DFT results

the gas-phase oxidative addition RuCl2(CO)2 + Si2H6 → Ru(SiH3)2Cl2(CO)2 / ωB97X-D3(BJ) (remark: a species has a lower, rearranged form; the path may end in a higher isomer of the product; a species is a high-lying triplet, not what would really form) / Si-Si distance (broken bond, in the product) 4.99 Å / Si-Si Mayer bond order (broken bond, in the product) 0.07 / Ru-Si distance (new bond in the product) 2.49 Å / Ru-Si Mayer bond order (new bond in the product) 0.65 / Hirshfeld charge on the Ru in the product 0.22 e
intermediate in the aqueous cleavage of the Si-Si bond of SiH(SiH3)(OH)-SiH3 (a cluster model of silicon) by acid hydrolysis with H3O⁺, 3 further explicit waters, etchant at 1 mol/L, associative path; at this point: adduct / B3LYP-D4/C-PCM (remark: a structure keeps a stray imaginary mode) / Si-Si distance (bond to the leaving group) 2.346 Å
gas-phase reaction MoO2Br2 + Si(OH)3(Si(OH)3) → Mo(OSi(OH)3)2Br2, second reactant: a molecular model of an oxygen vacancy, which is an Si-Si bond; surface modeled: silica / ωB97X-D3(BJ) (remark: the new group bends back onto the metal, which a surface may not allow) / Si-Si distance (broken bond, in the product) 4.34 Å / Si-Si Mayer bond order (broken bond, in the product) 0.00 / Si-O distance (shorter new bond in the product) 1.63 Å / Si-O Mayer bond order (shorter new bond in the product) 1.11 / Si-O distance (longer new bond in the product) 1.64 Å / Si-O Mayer bond order (longer new bond in the product) 1.14
first transition state in the aqueous cleavage of the Si-Si bond of SiH2(OH)-Si(SiH3)(GeH3)2 (a cluster model of SiGe) by HF, 3 further explicit waters, etchant at 1 mol/L, associative path; at this point: Si-F forms and 2 H transfers / B3LYP-D4/C-PCM / Si-Si distance (bond to the leaving group) 2.367 Å / magnitude of the imaginary frequency 540 cm-1 / Si-F distance (forming bond) 1.955 Å / angle between the forming bond and the bond to the leaving group 86 degrees
gas-phase oxidative addition CoCp(CO) + Si2H6 → Co(SiH3)2Cp(CO) / ωB97X-D3(BJ) / Si-Si distance (broken bond, in the product) 2.89 Å / Si-Si Mayer bond order (broken bond, in the product) 0.14 / Co-Si distance (shorter new bond in the product) 2.23 Å / Co-Si Mayer bond order (shorter new bond in the product) 0.75 / Co-Si distance (longer new bond in the product) 2.24 Å / Co-Si Mayer bond order (longer new bond in the product) 0.76
first transition state in the aqueous oxidation of the Si-Si bond of Si(SiH3)2(OH)-SiH3 (a cluster model of silicon) by H2SO5, 3 further explicit waters, etchant at 1 mol/L, its parts already together, multistep oxidation; at this point: Si-O forms and H transfer / B3LYP-D4/C-PCM / Si-Si distance (bond to the leaving group) 2.356 Å / magnitude of the imaginary frequency 151 cm-1 / Si-O distance (forming bond) 2.118 Å / angle between the forming bond and the bond to the leaving group 83 degrees
second transition state in the aqueous cleavage of the Si-Si bond of SiH2(OH)-SiH2OH (a cluster model of silicon) by water, 3 further explicit waters, in pure water, associative path; at this point: Si-Si breaks / B3LYP-D4/C-PCM / Si-Si distance (bond to the leaving group) 3.036 Å / magnitude of the imaginary frequency 122 cm-1
the first intermediate in the aqueous cleavage of the Si-Si bond of Si(OH)3-SiH3 (a cluster model of silicon) by OH⁻ with N(CH3)4⁺, 3 further explicit waters, etchant at 1 mol/L, its parts already together, associative path; at this point: adduct / B3LYP-D4/C-PCM / Si-Si distance (bond to the leaving group) 2.376 Å